Compound & Symmetry & System & Functional & Dopant acceptor level above the valence-band top [eV] & Defect's deepest level, from the nearer band edge [eV] \\
\hline
ordered Mg$_{0.75}$Zn$_{0.25}$O & Pmmm, orthorhombic & substitutional lithium impurity at the magnesium site & r2SCAN, against HSE06's band edges & 0.77 & 0.77 \\